Simulation summary

orthorhombic BaAuSF in No. 67, Ba-on-Au antisite (BaAu), Δμ at the growth limit of lowest defect ΔHf; r2SCAN with HSE06 band edges (remark: further charges may be stable); defect formation energy of the +1 charge state for EF at the valence band edge 1.28 eV
rhombohedral Lu6WO12 in No. 148, W-on-Lu antisite (WLu); r2SCAN with HSE06 band edges (remark: further charges may be stable); ε(+3/+2) − Ev 3.07 eV; Ec − ε(+3/+2) 1.24 eV; ε(+2/+1) − Ev 3.37 eV; Ec − ε(+2/+1) 0.95 eV
cubic Ba2GaNbO6 in No. 225, vanadium atom occupying a Nb lattice site, Δμ at the growth limit of lowest defect ΔHf; r2SCAN with HSE06 band edges (remark: further charges may be stable); midgap formation energy 1.82 eV
monoclinic Ba3Si2As4 in No. 15; HSE06 with spin–orbit coupling; intrinsic thermopower along the most conductive direction at 600 K -937 uV/K; Seebeck coefficient S of the undoped material at 600 K along the axis of second-highest conductivity -732 uV/K; undoped Seebeck coefficient along the third-best conducting direction at 600 K 158 uV/K; undoped Seebeck coefficient along the third-best conducting direction at 900 K -49 uV/K